DFT results

Within r2SCAN meta-GGA, SnGe5Si2 [Amm2] is found to have a cell length a of 4.039 Å, a b of 8.120 Å and a c-axis length of 11.46 Å.
Within r2SCAN meta-GGA, Nb3SiN [Cmcm] is found to have a cell length a of 3.316 Å, a b of 10.40 Å and a c-axis length of 8.175 Å.
A Ta-for-vanadium substitution in VWSn [I4/mmm] (1 in 10) was studied in r2SCAN meta-GGA, where its cell length a equals 3.192 Å, its c-axis length equals 21.37 Å, its average bond length at the dopant site (13 nearest neighbors) equals 2.937 Å and its ΔV/V (per-atom volumes) equals 1.140 %.
TiMo8 [I4/mmm] was studied in r2SCAN meta-GGA, where its cell length a equals 9.453 Å and its c-axis length equals 3.149 Å.
Within r2SCAN meta-GGA, a Sn-for-Al substitution (site 1 of 7) in GaAl7P7As [Cm] (1 in 14) is found to have a cell length a of 25.61 Å, a b of 3.909 Å, a c-axis length of 6.765 Å, an average bond length at the dopant site (4 nearest neighbors) of 2.551 Å and a ΔV/V (per-atom volumes) of 1.331 %.
Within r2SCAN meta-GGA, a Sb-for-Ge substitution in MgAg2GeS4 [Pmn2_1] (1 in 4) is found to have a cell length a of 7.823 Å, a b of 7.103 Å, a c-axis length of 6.594 Å, an average bond length at the dopant site (4 nearest neighbors) of 2.500 Å and a ΔV/V (per-atom volumes) of 2.418 %.
Within r2SCAN meta-GGA, Cd16PS11Te4 [I-4m2] is found to have a cell length a of 8.505 Å and a c-axis length of 24.43 Å.
Within HSE06+D3, ZrSn3S5Se3 [P3m1] is found to have a cell length a of 3.713 Å and a c-axis length of 24.83 Å.
Within r2SCAN meta-GGA, a Hf-for-Ta substitution in Ta2Nb2MoP5 [P-6m2] (1 in 6) is found to have a cell length a of 3.316 Å, a c-axis length of 16.51 Å, an average bond length at the dopant site (6 nearest neighbors) of 2.583 Å and a ΔV/V (per-atom volumes) of 0.869 %.
A15 Cr3Pt was studied in r2SCAN meta-GGA, where its cell length a equals 4.637 Å. Measurements on Cr3Pt (Pm-3n) find a = 4.706 Å (A15).
Within r2SCAN meta-GGA, Ba2Ni2As2N [P-1] is found to have a cell length a of 4.081 Å, a b of 6.291 Å, a c-axis length of 6.623 Å, a density of 6.261 g/cm3, an average distance from each atom to its closest neighbor of 2.254 Å and a mean Ni NN distance of 1.791 Å.
Within DFT (PBEsol), MnFe2Co8Ni [Cmm2] (remark: doubtful) is found to have a cell length a of 3.479 Å, a b of 10.46 Å, a c-axis length of 6.908 Å, a density of 9.206 g/cm3, an average distance from each atom to its closest neighbor of 2.439 Å and a smallest interatomic separation of 2.429 Å.
Zn substituting for Pd (next to 12 Pd) in CoPd3 [P4/mmm] (1 in 24) was studied in DFT (PBEsol), where its cell length a equals 2.693 Å, its c-axis length equals 7.507 Å, its average bond length at the dopant site (12 nearest neighbors) equals 2.731 Å and its ΔV/V (per-atom volumes) equals -0.271 %.
Within r2SCAN+D3(BJ), S substituting for Te in Ga4TeSe3 [Pmn21] (1 in 4) is found to have a cell length a of 3.805 Å, a b of 16.45 Å, a c-axis length of 6.585 Å, an average bond length at the dopant site (3 nearest neighbors) of 2.364 Å and a ΔV/V (per-atom volumes) of -2.127 %.
Within HSE06 hybrid DFT, PbSn2ZnS4 [Cm] is found to have a cell length a of 3.979 Å, a b of 6.898 Å and a c-axis length of 8.014 Å.
Within r2SCAN meta-GGA, a Pt-for-Ru substitution in NbRu2Al [Fm-3m] (1 in 16) is found to have a cell length a of 6.164 Å, an average bond length at the dopant site (8 nearest neighbors) of 2.700 Å and a ΔV/V (per-atom volumes) of 0.412 %.
Ag10CuAu3 [Pm] was studied in DFT (PBEsol) (remark: doubtful: the k-mesh, or the interpolation on it, may be too coarse), where its cell length a equals 4.945 Å and its b equals 2.839 Å.
Co14Al23Ge [P1] was studied in r2SCAN meta-GGA, where its cell length a equals 7.399 Å, its b equals 8.243 Å and its c-axis length equals 8.659 Å.
Y5Mo2S12 [C2/m] was studied in r2SCAN meta-GGA, where its cell length a equals 14.85 Å, its b equals 6.902 Å, its c-axis length equals 8.854 Å, its density equals 3.921 g/cm3, its average distance from each atom to its closest neighbor equals 2.549 Å and its angle β between the conventional lattice vectors a and c equals 107.7 deg.
RhCu2 [P-3m1] was studied in r2SCAN meta-GGA, where its cell length a equals 2.615 Å and its c-axis length equals 6.286 Å.
Within HSE06 hybrid DFT, a Hf-for-Ta substitution (site 2 of 2) in calciotantite (CaTa4O11) (1 in 8) is found to have a cell length a of 6.290 Å, a c-axis length of 12.27 Å, an average bond length at the dopant site (6 nearest neighbors) of 2.073 Å and a ΔV/V (per-atom volumes) of 2.117 %.
Cs2PbF6 [P-3m1] was studied in r2SCAN meta-GGA, where its cell length a equals 6.429 Å and its c-axis length equals 5.001 Å.
Within r2SCAN meta-GGA, a Sb-for-Zn substitution (site 1 of 8) in Zn2STe [P3m1] (1 in 24) is found to have a cell length a of 4.060 Å, a c-axis length of 27.22 Å, an average bond length at the dopant site (4 nearest neighbors) of 2.960 Å and a ΔV/V (per-atom volumes) of 1.369 %.
Ge substituting for Al (12-fold site) in YCoAl5 [P4/mmm] (1 in 20) was studied in r2SCAN meta-GGA, where its cell length a equals 4.173 Å, its c-axis length equals 6.852 Å, its average bond length at the dopant site (12 nearest neighbors) equals 3.004 Å and its ΔV/V (per-atom volumes) equals -0.088 %.